First-principles data

Calculations on Ru replacing Ta in trigonal Ta2BaO6 (P-31m) (25% Ru substitution) with r2SCANh yield a theoretical widest DOS gap near the Fermi level EF of 2.214 eV, a theoretical energy separation between the highest filled and lowest empty states of 2.214 eV, a net spin magnetisation per cell of 3 μ_B and a max. atomic spin moment ms of 2.160 μ_B. Measurements on undoped Ta2BaO6 (orthorhombic) find a band gap of 4.1 eV.
With DFT-r2SCAN, we obtain for the (110) surface of SrMg4 (I4/m) (5.1 Å film) a theoretical bandgap energy of 0.00 eV.
Calculations on neutral interstitial H in hexagonal NiCoLa (P-6m2) (24-site supercell, all Δμ = 0 relative to the elemental phases) with DFT-PBEsol yield an energy of formation of -0.44 eV.
Calculations on orthorhombic RuVTiSi2 (Pmc21) with DFT-PBEsol (remark: doubtful: the cell and its end members may not have kept one structure) yield a formation energy referenced to the P4/mbm phases of Ti2RuSi2 and V2RuSi2 of 9.253 meV atom⁻¹.
With DFT-PBEsol, we obtain for MgSc2Zn (P4/mmm) a stiffness matrix element C33 of 65.46 GPa, a stiffness matrix element C44 of 63.66 GPa, a Hill-averaged Poisson ratio of 0.274, a longitudinal wave speed cL in a polycrystal of 5.334 km/s, a shear sound speed (polycrystalline) of 2.975 km/s and a Debye temperature from elastic constants of 360.9 K.
Calculations on tetragonal PdF4 (I41md) with rSCAN (remark: doubtful: it includes the strain energy of another functional's geometry) yield a ΔHf of -1.32 eV atom⁻¹.
With DFT-PBEsol, we obtain for the (110) surface of tetrataenite (FeNi) (slab thickness = 5.2 Å) a γ_surf of 2.75 J/m2.
With DFT (LDA), we obtain for Bi substituting for Hf in β-HfMo2O8 (C2/c) (1 in 4) (remark: doubtful: the moment doesn't fit the electron count, so bands are partly filled on this k-mesh) a net spin magnetisation per cell of 0.870 μ_B and a max. atomic spin moment ms of 0.128 μ_B.
Calculations on the (10-10) surface of KCrS2 (P-3m1) (12.4 Å film) with SCAN+rVV10 (remark: doubtful: it includes the strain energy of another functional's geometry) yield a γ_surf of 0.63 J/m2.
Calculations on a neutral native In interstitial in orthorhombic GaIn6N7 (Imm2) (28-site supercell, all Δμ = 0 relative to the elemental phases) with r2SCAN+D3(BJ)-ATM yield an energy of formation of 5.83 eV.
With HISS+SOC, we obtain for the orthorhombic AuLaSrSTe2(010) surface (Cmcm) (slab thickness = 21.6 Å) (remark: doubtful: it includes the strain energy of another functional's geometry) a γ_surf of 0.55 J/m2.
With DFT (LDA), we obtain for monoclinic Si5Ge4Sn (Cm) a theoretical widest DOS gap near the Fermi level EF of 0.208 eV and a theoretical energy separation between the highest filled and lowest empty states of 0.208 eV.
Calculations on a neutral Sc-on-Zn antisite in Sc4PdZnAl2 (R-3m) (32-atom cell) with HSEsol yield a density of states within about 0.4 eV of the Fermi energy of 0.560 states/eV per atom.
Calculations on Al replacing Si (next to 1 Ir, 7 Nb and 1 Si) in monoclinic IrNb2Si2 (C2/m) (1 in every 12 substituted) with DFT-r2SCAN yield an a-axis length of 10.05 Å, a unit-cell edge length b of 3.801 Å, a c-axis length of 9.185 Å, an average distance from the dopant site to its 9 nearest neighbors of 2.710 Å and a change in cell volume per atom of 0.615 %.
Calculations on the monoclinic Ca2RhGeSn(010) surface (C2/m) (slab thickness = 6.6 Å) with r2SCAN+D3(BJ) yield an electron work function of 3.61 eV.
Calculations on In replacing Ga (site 2 of 3) in tetragonal Ga4CuRh3La2 (P-4m2) (1 in every 16 substituted) with r2SCAN+SOC yield a substitution energy E_sub of 0.49 eV.